DFT results

crystal	symmetry	theory	orbital-resolved DOS at EF for Sr 4d (eV⁻¹ per Sr atom)	orbital-resolved DOS at EF for Pt 5d (eV⁻¹ per Pt atom)	orbital-resolved DOS at EF for Zn 3d (eV⁻¹ per Zn atom)
Sr2Pt3Zn	P63/mmc	r2SCAN meta-GGA	0.53	0.23	0.008